Within r²SCAN+rVV10, neutral V<sub>Pb</sub> (site 1 of 4) in Pb<sub>7</sub>S<sub>2</sub>Se<sub>5</sub> (C2/m) (42-atom cell, from the pure elements) is found to have a defect formation enthalpy ΔH<sub>f</sub> of 2.47 eV.

Y4BS3 (Cmmm) was studied in r²SCAN, where its DOS within ~0.4 eV of E<sub>F</sub> equals 0.264 states/eV per atom, its Hill shear modulus equals 63.69 GPa, its Young's modulus (Voigt–Reuss–Hill average) equals 154.8 GPa, its Poisson's ratio (Voigt–Reuss–Hill average) equals 0.215, its v<sub>L</sub> (polycrystal) equals 6.191 km s⁻¹ and its aggregate shear-wave velocity V<sub>S</sub> equals 3.729 km s⁻¹.

Within MS0, the (010) facet of Ag<sub>2</sub>GeHgSe<sub>3</sub>Te (Cm) (8.4 Å film) is found to have an electron affinity (EA) of 4.39 eV.

Within N12-SX, C<sub>P</sub> in a sheet of CaPS<sub>3</sub> (1 in 6) (remark: doubtful: the cell's symmetry or starting geometry may have kept it from a lower structure) is found to have a theoretical largest energy gap near the Fermi level of 2.649 eV, a theoretical ε(lowest unoccupied) − ε(highest occupied) of 0.993 eV and a largest single-site spin moment (m<sub>max</sub>) of 0.201 Bohr magnetons.

The (100) surface of Zn3STe2 (Imm2) (12.4 Å film) was studied in HSE, where its theoretical direct gap E<sub>g</sub>,dir equals 2.755 eV.

Nb3Ir4Zn (P4/mmm) was studied in GGA-PBEsol (remark: without LO-TO splitting), where its top zone-centre optical mode equals 236 1/cm.

The (100) facet of CuGe<sub>2</sub>O<sub>7</sub>Sr<sub>2</sub> (P-42<sub>1</sub>m) (12.4 Å film) was studied in GGA-PBEsol, where its electron affinity (EA) equals 4.31 eV.

B<sub>N</sub> (next to 1 Mo and 5 Sc) in MoN<sub>4</sub>Sc<sub>3</sub> (P2/c) (1 in 16) was studied in mBEEF, where its DOS within ~0.4 eV of E<sub>F</sub> equals 0.209 states/eV per atom.

Neutral Au<sub>Li</sub> (next to 4 Ge and 4 Li) in AuGeLi<sub>2</sub> (F-43m) (32-atom cell, from the pure elements) was studied in r²SCAN+rVV10 (remark: doubtful: it includes the strain energy of another functional's geometry), where its defect formation enthalpy ΔH<sub>f</sub> equals 1.17 eV.

Mo3Ru2Ni (P-6m2) was studied in HISS, where its theoretical VBM–CBM gap equals 0.00 eV.

The (100) facet of AuIrTi (C2/m) (13.1 Å film) was studied in GAM, where its vacuum work function equals 4.62 eV.

FeSc<sub>4</sub>Te (C2/c) was studied in GGA-PBEsol, where its lowest ω<sub>opt</sub>(Γ) (< 0 if imaginary) equals 58.50 1/cm.

Within HSE, BaIrO<sub>4</sub>PtS<sub>2</sub> (C2) is found to have a largest single-site spin moment (m<sub>max</sub>) of 1.310 Bohr magnetons.

Within GGA-PBEsol, In<sub>3</sub>O<sub>2</sub>Sr<sub>9</sub> (P-3) is found to have a DOS within ~0.4 eV of E<sub>F</sub> of 0.822 states/eV per atom.

Within r²SCAN+rVV10, the (110) surface of MgVCo2 (P4/mmm) (4.0 Å film) (remark: doubtful) is found to have a vacuum work function of 4.08 eV.

Within HLE17, the (110) facet of IrTa<sub>4</sub> (I4/m) (10.1 Å film) is found to have a vacuum work function of 4.19 eV.

Neutral Ge<sub>Cu</sub> (4-fold site) in Cu<sub>3</sub>GaGe<sub>4</sub>Y<sub>2</sub> (P-4m2) (30-atom cell) was studied in r²SCAN, where its DOS within ~0.4 eV of E<sub>F</sub> equals 0.300 states/eV per atom.

A (110) film of BaPdTe (about 11 Å thick (on the ordered crystal's own axes), with Sr for the outermost Ba) was studied in HISS, where its ionization potential equals 4.16 eV.

Within r²SCAN, the (100) surface of Rb2MgClBr3 (Immm) (10.0 Å film) is found to have a surface formation energy of 0.21 J/m2.

The (100) facet of CaRh<sub>2</sub>Si<sub>2</sub> (I4/mmm) (4.0 Å film) was studied in r²SCAN+SOC (remark: doubtful), where its DOS within ~0.2 eV of E<sub>F</sub> equals 0.556 states/eV per atom.

The (001) surface of RaTe (Fm-3m) (10.7 Å film) was studied in r²SCAN, where its electron affinity (EA) equals 2.13 eV.

The (11-20) facet of rubidium nickel tribromide (P6<sub>3</sub>/mmc) (14.5 Å film) was studied in r²SCAN+rVV10 (remark: not the ground state), where its largest single-site spin moment (m<sub>max</sub>) equals 1.555 Bohr magnetons.

CsRb2Au3SbAs (R3m) was studied in GGA-PBEsol, where its incompressibility equals 20 GPa.

The (10-10) facet of AsCrRh (P-62m) (11.1 Å film) was studied in r²SCAN (remark: not the ground state), where its vacuum work function equals 4.24 eV.

Within GGA-PBEsol, AlO<sub>6</sub>ScY<sub>2</sub> (R-3) is found to have a hole effective mass (harmonic mean over directions) of 0.974 m0, a Hill shear modulus of 79.84 GPa, a Young's modulus (Voigt–Reuss–Hill average) of 204.5 GPa, a C<sub>11</sub> of 337.6 GPa and a C<sub>12</sub> of 139.1 GPa.

Within LDA, neutral Pb<sub>S</sub> (site 3 of 3) in Pb<sub>7</sub>S<sub>3</sub>SeTe<sub>3</sub> (Cm) (42-atom cell, from the pure elements) (remark: doubtful: it includes the strain energy of another functional's geometry) is found to have a defect formation enthalpy ΔH<sub>f</sub> of 2.68 eV.

C<sub>3</sub>Si<sub>2</sub>Ti (Cm) was studied in DD-r²SCANH, where its theoretical largest energy gap near the Fermi level equals 2.387 eV and its theoretical ε(lowest unoccupied) − ε(highest occupied) equals 2.387 eV.

Within AM05, Sb<sub>Te</sub> in Hg<sub>2</sub>Se<sub>3</sub>TeZn<sub>2</sub> (R3m) (1 in 4) (remark: doubtful: the moment doesn't fit the electron count, so bands are partly filled on this k-mesh) is found to have a total magnetic moment per cell of 0.631 Bohr magnetons and a largest single-site spin moment (m<sub>max</sub>) of 0.099 Bohr magnetons.

Within LDA, Co<sub>Si</sub> (site 2 of 2) in dipalladium silicide (P31m) (1 in 9) (remark: doubtful: it includes the strain energy of another functional's geometry) is found to have an energy of substitution of 3.02 eV.

A sheet of Ge<sub>4</sub>SSe<sub>2</sub>Te (Pm) (1 layer) was studied in r²SCAN+rVV10+SOC, where its cleavage energy equals 0.45 J/m2.

Zn substituting for Li in LiLuC2O6 (R-3) (1 in 4) was studied in HSE (remark: doubtful: it includes the strain energy of another functional's geometry), where its energy of substitution equals 5.28 eV.

The (110) facet of tetragonal CuZr<sub>2</sub> (9.0 Å film) was studied in EAM (force field), where its surface formation energy equals 1.26 J/m2.